Simulation summary

Q: What does hybrid DFT (HSE06) give for a beryllium-for-carbon substitution in 4H-carborundum (space group P6<sub>3</sub>mc) (on the quasi-cubic site of C, net spin 0 μB at charge +2 and 1 μB at charge +1, in a metastable form at charge +1) (remark: it has rearranged away from the named sites; one charge is never the lowest (negative U); such barriers missed their lab check, and real ones can be far lower)?
A: The Marcus barrier for conduction-band electron capture by the +2 charge state is 0.70 eV, the classical barrier to hole trapping by the defect in charge state +1, from configuration-coordinate curves is 0.49 eV and the activation barrier for capture of a hole at charge +1, Marcus model is 0.46 eV.

Task: estimate the hybrid DFT (HSE06) result for a silicon-for-gallium substitution adjacent to an arsenic-site vacancy in ZB gallium monoarsenide (net spin 1 μB at charge +1 and 0 μB at charge 0) (remark: one charge is never the lowest (negative U); such barriers missed their lab check, and real ones can be far lower).
Answer: Marcus barrier for conduction-band electron capture by the +1 charge state 0.55 eV and activation barrier for capture of a hole at charge 0, Marcus model 0.00 eV

Task: estimate the DD-r²SCAN result for a gallium-site vacancy in wurtzite gallium mononitride (space group P6<sub>3</sub>mc) (net spin 0 μB at charge +1 and 1 μB at charge 0, in a metastable form at charge 0) (remark: the spin is unsure; may be a broken-symmetry spin state; other motions may carry the capture; such barriers missed their lab check, and real ones can be far lower).
Answer: Marcus barrier for conduction-band electron capture by the +1 charge state 1.65 eV

Task: estimate the DD-r²SCAN result for an arsenic-for-oxygen substitution in beta-gallia (space group C2/m) (on the O site with 3 Ga neighbours at a mean 1.87 Å, net spin 1 μB at charge +2 and 0 μB at charge +1, in a metastable form at charge +2) (remark: one charge is never the lowest (negative U); the host also self-traps holes; such barriers missed their lab check, and real ones can be far lower).
Answer: activation barrier for capture of a hole at charge +1, Marcus model 0.09 eV